DFT results

CsCrP₂Te₇ in C2 was studied in PBE, where its total magnetic moment per atom equals 0.27 μ_B/atom.

Within vdW-DF-cx, a (100) slab of HfTiSi₂ in Pmn2₁ (film thickness 7.4 Å) (remark: doubtful: it includes the strain energy of another functional's geometry) is found to have a surface energy σ of 2.28 J/m².